First-principles data

[DFT-r2SCAN] RuSi in Pm-3m, no. 221, constant hydrostatic P = 4 GPa, tension ∥ [100], other σij relaxed, σ and ε referenced to the state under P alone: H(ε = 1%) − H(ε = 0) in tension = 1.8 meV per atom, H(ε = 2.5%) − H(ε = 0) in tension = 11.1 meV per atom, H(ε = 5%) − H(ε = 0) in tension = 42.2 meV per atom, H(ε = 7.5%) − H(ε = 0) in tension = 88.2 meV per atom